Simulation summary

We ran DFT (r2SCAN) on RhTiSi (102) (Pnma) and found that its work function is 4.03 eV.
When Lu15Co16Ni17 (F-43m) is calculated with DFT (r2SCAN), the density is 10.98 g/cm³, the energy above competing phases is 34 meV/atom, the cohesive energy is 4.88 eV/atom and the states at Fermi level is 0.60 per eV per atom.
We ran hybrid DFT (HSE06) on Pd8CuSr7F48 (P1) and found that its calculated band gap is 3.40 eV.
We ran DFT (r2SCAN) on the (0001) surface of Ta3TcS6 (P6322) and found that its surface energy is 1.14 J/m2.
When AlZn2SbTe2 (Cc) is calculated with r²SCAN+rVV10, the calculated band gap is 1.89 eV.
We ran DFT (r2SCAN) on Sc6NaSiBr12 (R-3) and found that its calculated band gap is 0.55 eV.
When SrHg4TeS4 (C2) is calculated with r²SCAN+rVV10, the volume is 26.6 Å³/atom.
We ran hybrid DFT (HSE06) on MnSbSiO8 (C2221) and found that its calculated band gap is 2.02 eV.
We ran DFT (r2SCAN) on Ba2(SO4)2·H2O (P3121) and found that its volume is 15.0 Å³/atom.
When molybdenum monocarbide (MoC) (P42mc) is calculated with DFT (r2SCAN), the shear modulus is 255 GPa and the Young's modulus is 621 GPa.
We ran DFT (r2SCAN) on Ni25ZrY4 (Cmmm) and found that its magnetic moment is 0.31 μB/atom.
When a neutral sulfur vacancy in PdBaS (I4/mmm) is calculated with DFT (r2SCAN), the change of the net moment by a vacancy is 0.00 μB.